First-principles data

When La2Zn2In [P4/mbm] is calculated with r2SCAN, the field gradient Vzz (La) is -6.18 ×10²¹ V/m², the field gradient's asymmetry (La) is 0.60, the quadrupole coupling size (La) is 30.8 MHz, the highest NQR line (La) is 6.34 MHz, the field gradient Vzz (Zn) is -2.05 ×10²¹ V/m² and the field gradient's asymmetry (Zn) is 0.49.
We ran r2SCAN on Y5Ag4In [P4/mmm] and found that its field gradient Vzz (In) is -7.33 ×10²¹ V/m², its field gradient's asymmetry (In) is 0.00, its quadrupole coupling size (In) is 137 MHz and its highest NQR line (In) is 22.8 MHz.
When YbCu4Ga8 [I4/mmm] is calculated with r2SCAN, the field gradient Vzz (Cu) is -1.89 ×10²¹ V/m², the field gradient's asymmetry (Cu) is 0.36, the quadrupole coupling size (Cu) is 10.1 MHz and the highest NQR line (Cu) is 5.15 MHz.
When CrPSe3 [Pnma] is calculated with r²SCAN+rVV10, the field gradient Vzz (Cr) is 0.85 ×10²¹ V/m², the field gradient's asymmetry (Cr) is 0.56, the quadrupole coupling size (Cr) is 3.08 MHz, the highest NQR line (Cr) is 1.62 MHz, the field gradient Vzz (P) is -8.39 ×10²¹ V/m² and the field gradient's asymmetry (P) is 0.10.